[GGA-PBEsol] DyCo2Ge2 (space group I4/mmm, no. 139), (1 0 0) surface plane, 3.9 Å thick (remark: doubtful): total magnetic moment per atom = 1.09 μ_B/atom